Computed values

According to r2SCAN+rVV10//rev-vdW-DF2, the reaction SiH3Cl* → SiH2Cl* + H* on Si-terminated PtSi(011) (axes b < a < c) precovered with 3.8 CH2CHCH2 per nm² (A = 1.58 nm²) (remark: the same calculation in rev-vdW-DF2 missed its lab check on clean surfaces' barriers; it binds differently on the clean surface) has a ΔΔE_TS (covered − clean, each vs. gas phase) of 0.65 eV.
At the rev-vdW-DF2 level, the reaction Rh(acac)(cod)* → Rh(cyclo[CH2CH2CHCHCH2CHCHCH])(acac)* + H* on Rh(111) precovered with 4.5 C2H5 per nm² (1.57 nm² cell, acac: acetylacetonate, cod: 1,5-cyclooctadiene) (remark: this method missed its lab check on clean surfaces' barriers; it binds differently on the clean surface) shows a ΔΔE_TS (covered − clean, each vs. gas phase) of 2.02 eV.
At the rev-vdW-DF2 level, the elementary step HCOOH* → HCOO* + H* on Ru(0001) precovered with 1.9 cyclopentadienyl groups per nm² (A = 1.59 nm²) (remark: this method missed its lab check on clean surfaces' barriers; the clean surface's cell may differ in width) shows a ΔΔE_TS (covered − clean, each vs. gas phase) of -0.10 eV.
According to r2SCAN+rVV10//rev-vdW-DF2, the reaction TiCpCl3* → TiCl3* + (Cp)* on Al-terminated Al3Ti(110) precovered with 5.0 C2H5 per nm² (A = 1.4 nm²) (remark: the same calculation in rev-vdW-DF2 missed its lab check on clean surfaces' barriers; the program warned about an electronic state; the layer rearranges into a higher form than its reference, and a lower one may exist; a lower path, on which other bonds change too, may exist; it binds differently on the clean surface; the clean surface's value is doubtful) has a ΔΔE_TS (covered − clean, each vs. gas phase) of 3.66 eV.
According to optB88-vdW//rev-vdW-DF2, the step Ir(CH2CHCH2)(CO)3* + O* → Ir(CH2CCH2)(CO)3* + OH* on Ir(211) with a preadsorbed O coverage of 7.7 nm⁻² (A = 1.82 nm²) (remark: the same calculation in rev-vdW-DF2 missed its lab check on clean surfaces' barriers; the barrier may be too high, as the path starts above the reactants' lowest state; the clean surface was searched harder than the layer; the clean surface's cell may differ in width; the clean surface's value is doubtful) has a ΔΔE_TS (covered − clean, each vs. gas phase) of 4.17 eV.
At the rev-vdW-DF2 level, the elementary step CoH(PF3)4* → Co(PF3)4* + H* on CoSi(100) (Co/Si termination, I precoverage 3.8 nm⁻²) (A = 1.56 nm²) (remark: this method missed its lab check on clean surfaces' barriers; the search may have missed a lower arrangement of the layer; the clean surface's value is doubtful) shows a ΔΔE_TS (covered − clean, each vs. gas phase) of 0.53 eV.
According to r2SCAN+rVV10//rev-vdW-DF2, TaBr5* → TaBr4* + Br* over Si-terminated TaSi2(10-12) in the presence of 6.5 CH3 per nm² (A = 1.53 nm²) (remark: the same calculation in rev-vdW-DF2 missed its lab check on clean surfaces' barriers; the saddle has no imaginary mode on a rigid slab; the surface itself rearranges; the layer rearranges into a higher form than its reference, and a lower one may exist; getting through the layer probably has a higher barrier; it binds differently on the clean surface) has a ΔΔE_TS (covered − clean, each vs. gas phase) of 1.49 eV.
According to r2SCAN+rVV10//rev-vdW-DF2, the reaction (CH3)2NNH2* → CH3N(CH2)NH2* + H* on Mo(110) precovered with 1.7 C6H6 per nm² (1.75 nm² cell) (remark: the same calculation in rev-vdW-DF2 missed its lab check on clean surfaces' barriers; the clean surface's cell may differ in width) has a ΔΔE_TS (covered − clean, each vs. gas phase) of 0.33 eV.
According to rev-vdW-DF2, the reaction Ni(dmap)2* → Ni(CH3N(CH3)CH2C(CH3)O)(dmap)* + H* on Al/Ni-terminated NiAl(110) precovered with 12.2 Al per nm² (1.64 nm² cell, dmap: 1-dimethylamino-2-propoxide) (remark: this method missed its lab check on clean surfaces' barriers; the clean surface was searched harder than the layer; only an estimate, as no saddle converged; further bonds break past the saddle) has a ΔΔE_TS (covered − clean, each vs. gas phase) of -0.13 eV.
At the rev-vdW-DF2 level, the reaction Al(C2H5)3* → Al(C2H5)2* + C2H5* on Al-terminated γ-TiAl(110) precovered with 3.7 N(CH3)2 per nm² (A = 1.37 nm²) (remark: this method missed its lab check on clean surfaces' barriers; the barrier may be far too high, as the path may not begin at the reactant's lowest pose; the layer rearranges into a higher form than its reference, and a lower one may exist; getting through the layer probably has a higher barrier; it binds differently on the clean surface) shows a ΔΔE_TS (covered − clean, each vs. gas phase) of 1.27 eV.
At the RPBE//rev-vdW-DF2 level, the reaction AlCl3* → AlCl2* + Cl* on Al-terminated θ-CuAl2(001) precovered with 3.8 (Cp) per nm² (A = 1.83 nm²) (remark: the surface itself rearranges; the layer rearranges into a higher form than its reference, and a lower one may exist; the search may have missed a lower arrangement of the layer; only an estimate, as no saddle converged; it binds differently on the clean surface; the clean surface's cell may differ in width) shows a ΔΔE_TS (covered − clean, each vs. gas phase) of 2.55 eV.
At the optB88-vdW//rev-vdW-DF2 level, the reaction SiHCl3* → SiHCl2* + Cl* on Si-terminated IrSi(011) (axes b < a < c) precovered with 5.1 F per nm² (1.57 nm² cell) (remark: the same calculation in rev-vdW-DF2 missed its lab check on clean surfaces' barriers; the saddle has no imaginary mode on a rigid slab; the clean surface's value is doubtful; the saddle is mainly another motion than the bond's breaking; it binds differently on the clean surface) shows a ΔΔE_TS (covered − clean, each vs. gas phase) of 0.84 eV.